DFT results

When tetragonal CaRh2GaSi (P4/nmm) is calculated with r²SCAN, the permittivity at 633 nm (ε1) is -7.3 and the permittivity at 633 nm (ε2) is 15.
We ran r²SCAN on Sc5Ir4Al (P4/mmm) and found that its permittivity at 633 nm (ε1) is -6.8 and its permittivity at 633 nm (ε2) is 17.
When MnRuRhSi (F-43m) is calculated with r²SCAN, the permittivity at 633 nm (ε1) is 6.4 and the permittivity at 633 nm (ε2) is 22.
When orthorhombic LaZn4 (Cmcm) is calculated with r²SCAN, the permittivity at 633 nm (ε1) is -4.9 and the permittivity at 633 nm (ε2) is 18.